DFT results

compound	symmetry	system	method	ratio of the second-greatest to the greatest of the three principal plasma energies	reflectance at 633 nm [%]	plasmonic quality −ε1/ε2 at 633 nm	lightness L*	redness a*	yellowness b*
PReTa	Pnma	wavelength: 633, thickness: 10	PBEsol	0.95	53	0.00	76	2	-2